First-principles data

Within GGA-PBEsol, In2GaP3 [Imm2] is found to have a mean atomic volume of 24 Å³ per atom. Measurements on ScN (Fm-3m) find a Debye temperature of 721 K. Within LDA, rock-salt ScN [Fm-3m] is found to have a VRH Poisson's ratio of 0.190, a speed of sound (longitudinal, polycrystalline) of 10.13 km s⁻¹, a transverse sound velocity v_t of the polycrystalline aggregate of 6.267 km s⁻¹ and a Debye temperature derived from elastic moduli of 928.0 K. Zn2ScAl3O8 [Cm] was studied in GGA-PBEsol, where its ΔH_f equals -2.6 eV/atom. Within r²SCAN+D3(BJ), MgZnNBr [R3m] (at 1.5 GPa) is found to have a relative change in volume ΔV/V_0 of -1.817 %. Within GGA-PBEsol, V5B2Si [I4/mcm] (-1% biaxial strain in the (001) plane) is found to have a density of states N(E) averaged over approximately E_F ± 0.4 eV of 0.466 states/eV per atom, an elastic strain energy of 3.865 meV per atom and an average in-plane stress (σ_xx + σ_yy)/2 (tensile > 0) of -5.580 GPa. TiRuO3 [R3c] was studied in GGA-PBE, where its m_e* equals 0.97 m₀. Within MACE-MPA-0 (machine-learned potential), CdSiN2 [R3m] is found to have a frequency of the lowest Γ-point optical mode (negative values denote imaginary frequencies) of 118.9 1/cm. A sheet of ZrPtS2Se2 was studied in GLLB-SC, where its m_e* equals 0.40 m₀. Au5Hg [P3m1] was studied in PET-OMAD-S (machine-learned potential), where its mean atomic volume equals 18 Å³ per atom. Experiment gives Fe3Al (Fm-3m) at ambient pressure an ordered moment of 2.2 μB (for Fe, Fe site with eight Fe neighbours). Fe3Al [Fm-3m] (under 12 GPa pressure) was studied in GGA-PBEsol, where its mean Fermi speed equals 2.433 10⁵ m/s and its maximum local spin moment equals 2.309 Bohr magnetons. Cu2ZnSnS4 [I-42m] (-0.8% biaxial strain in the (001) plane) was studied in GGA-PBE, where its elastic strain energy equals 0.752 meV per atom and its average in-plane stress (σ_xx + σ_yy)/2 (tensile > 0) equals -0.660 GPa. ScBi2FeO6 [R3] (uniaxial strain ε = +1.2% along [0001]) was studied in GGA-PBEsol, where its net magnetization equals 0.5 μ_B/atom. ZrFeSi2 [Immm] was studied in GGA-PBE, where its net magnetization equals 0.0 μ_B/atom. A 2D slab of ZrSnS4 (+0.5% equibiaxial in-plane strain) was studied in GGA-PBEsol, where its calculated bandgap energy equals 0.2 eV. Within GGA-PBEsol, wurtzite MgO (+3% (11-20) biaxial strain) is found to have a lattice strain Δd/d_0 of the (11-20) planes of -2.704 %. GaAlN2 [Pmmn] was studied in GGA-PBEsol, where its mean atomic volume equals 9 Å³ per atom.